First-principles data

Within optB88-vdW, GeCSi6 [Cm] is found to have a volume of 18.9 Å³/atom. Within GGA-PBEsol, LuScInN3 [Imm2] is found to have a volume of 12.3 Å³/atom. Within PBE+D3(BJ), TiSn2S3Se3 [P3m1] (-2.25% biaxial strain in the (0001) plane) is found to have a volume of 22.0 Å³/atom. Within rev-vdW-DF2, zinc-blende GaSb [F-43m] (+3% uniaxial strain along [111]) is found to have a volume of 30.7 Å³/atom. ZrPb3S4Se4 [P3m1] was studied in PBE+D3(BJ), where its volume equals 24.3 Å³/atom. Within GGA-PBE, Fe2Co3Ni2 [I4mm] (+1.2% uniaxial strain along [110]) is found to have a volume of 11.2 Å³/atom. Within r2SCAN+rVV10, Y2Pt2BiSb [R3m] is found to have a volume of 24.2 Å³/atom. Pb2TeS [P4/mmm] was studied in TPSS, where its volume equals 31.1 Å³/atom.